{"formula": "Sc3ZnC2", "sg": "P63/mmc", "xc": "r2SCAN meta-GGA", "Bader partial charge averaged over Sc sites [e]": 1.67, "Bader partial charge averaged over Zn sites [e]": -0.72, "Bader partial charge averaged over C sites [e]": -2.14}
{"formula": "CsUVBr6", "sg": "#149", "xc": "r2SCAN+U+rVV10", "energy above the convex hull [meV per atom]": 88, "volumetric mass density [g/cc]": 4.20, "formation energy with SOC [eV per atom]": -1.576}